DFT results

* Al3Cu3MoNb (Pm, No. 6): PET-MAD-S 1.6 (machine-learned potential) GH 65.44 GPa, Hill-averaged Young's modulus 169.8 GPa, VRH Poisson's ratio 0.298, aggregate compressional wave velocity VP 5.806 km/s, polycrystalline transverse sound velocity 3.116 km/s, θD from the mean sound velocity 428.0 K
* Ca2GeHg3 (R-3m, No. 166): PET-OMat-S (machine-learned potential) GH 13.86 GPa, Hill-averaged Young's modulus 37.98 GPa, single-crystal elastic constant C11 73.36 GPa, single-crystal elastic constant C12 44.93 GPa, single-crystal elastic constant C13 35.18 GPa, single-crystal elastic constant C33 64.73 GPa
* ordered Sn0.25Ge0.25Si0.5O2 (C2, No. 5): SevenNet-0 (machine-learned potential) GH 23.85 GPa, Hill-averaged Young's modulus 49.24 GPa, VRH Poisson's ratio 0.032, aggregate compressional wave velocity VP 3.936 km/s, polycrystalline transverse sound velocity 2.736 km/s, θD from the mean sound velocity 349.1 K
* P2ScY (P4/mmm, No. 123): MACE-MPA-0 (machine-learned potential) GH 64.69 GPa, Hill-averaged Young's modulus 158.2 GPa, single-crystal elastic constant C11 178.5 GPa, single-crystal elastic constant C12 71.32 GPa, single-crystal elastic constant C13 33.82 GPa, single-crystal elastic constant C33 221.0 GPa